r2SCAN+rVV10//rev-vdW-DF2 predicts that the surface reaction CCHCCHC_ads → CHCCHC_ads + C_ads over Ru(10-11) (remark: the same calculation in rev-vdW-DF2 missed its lab check) has an activation barrier from the adsorbed reactant of 0.42 eV.
optB88-vdW//rev-vdW-DF2 gives breakdown of CH2CH(O)CHCH already adsorbed on molybdenum (110) into CH2CHO* and C2H2* (remark: the same calculation in rev-vdW-DF2 missed its lab check; the barrier may be too low, as DFT didn't follow the whole path) an activation barrier from the adsorbed reactant of 0.34 eV.